Simulation summary

Calculations on an O vacancy close to the interface between SiO$_2$ and 4H-SiC(11-20) (distance to interface 1 = 3.9 Å, in a-SiO$_2$, Si coordination number 2) with hybrid DFT (HSE06) (remark: one site in one model; a metastable level; not converged with the cell's size; this method missed its lab check) yield an E$_t$ − E$_v$ (+2/+1), 4H-SiC of 0.64 eV, an E$_{CBM}$ − ε(+2/+1) in 4H-SiC of 2.49 eV, an ε(+2/+1) − E$_{VBM}$, a-SiO$_2$ of 2.97 eV and an E$_{CBM}$(a-SiO$_2$) − ε(+2/+1) of 4.51 eV.